compound, space group, functional, result
Pd4Cu3Ga, I4/mmm, DFT-r2SCAN, quadrupole coupling size (Ga) 1.09 MHz; highest NQR line (Ga) 0.544 MHz
NaBa4B10O18BrF2, P2_1/c, DFT-r2SCAN, quadrupole coupling size (Br) 67.7 MHz; highest NQR line (Br) 34.0 MHz; field gradient Vzz (F) 1.81 ×10²¹ V/m²; field gradient's asymmetry (F) 0.91
BaHf(AsO4)2, P-3, DFT-r2SCAN, quadrupole coupling size (Hf) 999 MHz; highest NQR line (Hf) 214 MHz; field gradient Vzz (As) -7.49 ×10²¹ V/m²; field gradient's asymmetry (As) 0.00; quadrupole coupling size (As) 56.4 MHz; highest NQR line (As) 28.2 MHz
TiNbAlC, P-6m2, DFT-r2SCAN, quadrupole coupling size (Nb) 36.2 MHz; highest NQR line (Nb) 6.04 MHz; field gradient Vzz (C) 0.14 ×10²¹ V/m²; field gradient's asymmetry (C) 0.00
LaCoF5, C2/c, r²SCAN+U, quadrupole coupling size (Co) 89.9 MHz; highest NQR line (Co) 18.4 MHz
Cm(OH)3, P63/m, DFT-r2SCAN, quadrupole coupling size (H) 0.313 MHz; highest NQR line (H) 0.236 MHz
TaOIBrCl, C2/m, r²SCAN+rVV10, quadrupole coupling size (O) 0.374 MHz; highest NQR line (O) 0.101 MHz; field gradient Vzz (I) 26.2 ×10²¹ V/m²; field gradient's asymmetry (I) 0.51; quadrupole coupling size (I) 436 MHz; highest NQR line (I) 125 MHz
C13H15ClMoO3, P-1, r²SCAN+rVV10, quadrupole coupling size (Cl) 36.2 MHz; highest NQR line (Cl) 18.1 MHz
TiNbSb, I4/mmm, DFT-r2SCAN, quadrupole coupling size (Nb) 77.5 MHz; highest NQR line (Nb) 12.9 MHz; field gradient Vzz (Sb) -2.56 ×10²¹ V/m²; field gradient's asymmetry (Sb) 0.13; quadrupole coupling size (Sb) 33.6 MHz; highest NQR line (Sb) 10.0 MHz
TmOI, P4/nmm, r²SCAN+rVV10, quadrupole coupling size (I) 85.6 MHz; highest NQR line (I) 25.7 MHz
NbNiIn, I4mm, DFT-r2SCAN, quadrupole coupling size (Ni) 7.73 MHz; highest NQR line (Ni) 3.87 MHz; field gradient Vzz (In) -7.79 ×10²¹ V/m²; field gradient's asymmetry (In) 0.00; quadrupole coupling size (In) 145 MHz; highest NQR line (In) 24.2 MHz
Sc5Mg2Ni2Pd, P4/mbm, DFT-r2SCAN, quadrupole coupling size (Ni) 20.3 MHz; highest NQR line (Ni) 11.5 MHz
BaAsS3, P21/c, r²SCAN+rVV10, quadrupole coupling size (As) 9.56 MHz; highest NQR line (As) 4.91 MHz
Hg5O4Cl2, Ibam, DFT-r2SCAN, quadrupole coupling size (Cl) 4.85 MHz; highest NQR line (Cl) 2.58 MHz
CaCu9Al4, I4/mcm, DFT-r2SCAN, quadrupole coupling size (Al) 5.37 MHz; highest NQR line (Al) 1.60 MHz
LaBiF6, Amm2, DFT-r2SCAN, quadrupole coupling size (Bi) 83.0 MHz; highest NQR line (Bi) 13.7 MHz